Computed values

Compound; Space group; System; Functional; E_vac − EF [eV]
tetragonal CrPt₅(110) slab; #123; d_slab = 7.7 Å; r2SCAN+rVV10; 5.33
TiIrAu; C2/m; (100) surface, 13.1 Å film; r2SCAN+SOC; 4.80
orthorhombic CuPSe(001) slab; #62; d_slab = 10.7 Å; rev-vdW-DF2; 5.25
monoclinic Y₈IrZn₂(100) slab; #12; d_slab = 8.4 Å; vdW-DF; 2.45
MnFeAl2; I-4m2; (100) surface, 5.4 Å film; DFT (LDA); 4.65
trigonal Pt₃Bi₄Te₂(10-10) slab; #157; d_slab = 12.2 Å; DFT-PBEsol; 4.70
EuRu₂As₂; -; (101)-oriented film, thickness of about 8 Å, with substitution of the outermost As by Sb; DFT-PBEsol; 4.58
LaAg2Zn2; I4/mmm; (100) surface, 8.5 Å film; HSE12s; 3.44